DFT results

* bridged organosilica glass (SiCOH) with 25% CH2 and 75% O bridges (simulated as Si32C16O48H32), one CO2 molecule: transition-state theory on r²SCAN+rVV10 (remark: not checked against measurements; the glass is a bond-switching model; uncertain by an order of magnitude or more; a real film may be far more permeable; in some cells a lower path may be missing) log10 permeability in mol/(m s Pa) at 200 °C (dilute-gas limit, median of 5 cells) -19.4, log10 permeability in mol/(m s Pa) at 400 °C (dilute-gas limit, median of 5 cells) -18.1
* a-InGaZnO (In:Ga:Zn = 5:1:6), Zn atom (bonded to 4 O; 3.44 Å from the defect) at an O vacancy (charge +2; the missing O was bonded to 2 In and 1 Ga; nearest metals In at 2.2 Å, Ga at 2.5 Å, Zn at 3.2 Å, Zn at 3.3 Å and In at 3.3 Å): r2SCAN (remark: not checked against measurements; a learned potential made the glass; includes a lasting rearrangement of the glass; without the cell's charged background, about 0.2 eV higher per unit of positive charge; with the core hole its sign may differ) initial-state Zn 1s core-level binding energy shift relative to the Zn average in the defect-free film 0.18 eV, ΔEB(Zn 1s, initial state) with respect to the same site in the defect-free cell -0.09 eV
* third transition state in the aqueous cleavage of the Si-O bond of SiF3-OSiH3 (a cluster model of SiO2) by water (helped by ethylenediamine), 3 further explicit waters, etchant at 1 mol/L, associative path; at this point: Si-O breaks and H transfer: ωB97M-V/SMD//B3LYP-D4 Wiberg bond order (WBO) of the silicon–oxygen bond to the leaving group 0.14, IAO net charge q(Si) of the central atom 1.96 e, q_IAO(leaving O) -0.90 e
* zinc-blende SiGe in F-43m, B on Si's site next to a vacancy of Si, an ordered alloy, charge -1, spin 1, about Cs symmetry, nucleus: B with 4 Ge at 2.08 to 2.19 Å, part of the defect, 5.89 Å from the atom with the most spin: HSE06 (remark: in a test radical the isotropic part was over 25% off the all-electron value) smallest-magnitude principal value of the ¹¹B hyperfine tensor 0.13 MHz, intermediate-magnitude principal value of A(¹¹B) 0.14 MHz, largest-magnitude principal value of the ¹¹B hyperfine tensor 1.13 MHz, core polarisation term of the ¹¹B isotropic HFCC -0.39 MHz